Computed values

With HSE06, we obtain for the Zr_Hf-Al_Hf associate in monoclinic HfO₂ [P2₁/c] (charge 0, spin 1/2, about C1 symmetry, nucleus: Al with 6 O at 1.85 to 2.12 Å, part of the defect, 2.12 Å from the atom with the most spin) (remark: a lower, rearranged state exists; the isotropic part lacks core polarization) a smallest-magnitude principal value of the ²⁷Al hyperfine tensor of -12.8 MHz, an intermediate-magnitude principal value of the ²⁷Al hyperfine tensor of -15.3 MHz and a principal ²⁷Al hyperfine coupling of largest magnitude of -15.3 MHz.

With HSE06, we obtain for Zn_Al in wurtzite AlN (charge +1, spin 1, about Cs symmetry, nucleus: Al with 4 N at 1.87 to 1.93 Å, 1.93 Å from the atom with the most spin) (remark: the isotropic part lacks core polarization) a smallest-magnitude principal value of the ²⁷Al hyperfine tensor of -8.60 MHz, an intermediate-magnitude principal value of the ²⁷Al hyperfine tensor of -10.8 MHz and a principal ²⁷Al hyperfine coupling of largest magnitude of -10.8 MHz.

Calculations on the V_O-Si_Al associate in theta-Al₂O₃ (charge 0, spin 1/2, on the Al site with 4 O at a mean 1.77 Å and the O site with 3 Al at a mean 1.79 Å, about C1 symmetry, nucleus: Al with 5 O at 1.87 to 2.04 Å, with the most spin) with HSE06 (remark: the isotropic part lacks core polarization) yield a smallest-magnitude principal value of the ²⁷Al hyperfine tensor of 517 MHz, an intermediate-magnitude principal value of the ²⁷Al hyperfine tensor of 517 MHz and a principal ²⁷Al hyperfine coupling of largest magnitude of 585 MHz.

Calculations on the Ta_Sn-Al_Sn associate in rutile SnO₂ [P4₂/mnm] (charge +1, spin 1/2, about Cs symmetry, nucleus: Al with 6 O at 1.91 to 2.11 Å, part of the defect, 2.03 Å from the atom with the most spin) with HSE06 (remark: the isotropic part lacks core polarization) yield a smallest-magnitude principal value of the ²⁷Al hyperfine tensor of -14.8 MHz, an intermediate-magnitude principal value of the ²⁷Al hyperfine tensor of -17.7 MHz and a principal ²⁷Al hyperfine coupling of largest magnitude of -17.8 MHz.

Calculations on the Li_Ga-Al_Ga associate in wurtzite GaN [P6₃mc] (charge -1, spin 1/2, about C1 symmetry, nucleus: Al with 4 N at 1.83 to 1.92 Å, part of the defect, 3.87 Å from the atom with the most spin) with HSE06 (remark: the isotropic part lacks core polarization) yield a smallest-magnitude principal value of the ²⁷Al hyperfine tensor of -0.48 MHz, an intermediate-magnitude principal value of the ²⁷Al hyperfine tensor of -1.38 MHz and a principal ²⁷Al hyperfine coupling of largest magnitude of -1.42 MHz.

With HSE06, we obtain for the Cᵢ-Al_C associate in C [Fd3̄m] (charge 0, spin 1/2, about C1 symmetry, nucleus: Al with 5 C at 1.79 to 2.24 Å, part of the defect, 4.11 Å from the atom with the most spin) (remark: the isotropic part lacks core polarization) a smallest-magnitude principal value of the ²⁷Al hyperfine tensor of 0.21 MHz, an intermediate-magnitude principal value of the ²⁷Al hyperfine tensor of 0.28 MHz and a principal ²⁷Al hyperfine coupling of largest magnitude of 3.87 MHz.

With HSE06, we obtain for the Hᵢ-Al_Zr associate in m-ZrO₂ (charge -1, spin 1/2, about C1 symmetry, nucleus: Al with 6 O at 1.88 to 2.10 Å, part of the defect, 4.25 Å from the atom with the most spin) (remark: this charge is never the stable one; the isotropic part lacks core polarization) a smallest-magnitude principal value of the ²⁷Al hyperfine tensor of 0.16 MHz, an intermediate-magnitude principal value of the ²⁷Al hyperfine tensor of 0.23 MHz and a principal ²⁷Al hyperfine coupling of largest magnitude of 0.58 MHz.